First-principles data

r²SCAN+rVV10 run on a free-standing (001) film of 10 cation layers cut from rutile (P42/mnm) GeO2, 2×2 cell, with 4 H2O taken up on each face per 78 Å² cell (remark: not checked against measurements) finished: surface stress along the 8.81 Å cell edge (tensile positive) = -0.72 N/m, surface stress perpendicular to the 8.81 Å cell edge (tensile positive) = -0.72 N/m, absolute in-plane shear surface stress parallel to the 8.81 Å cell edge = 0.01 N/m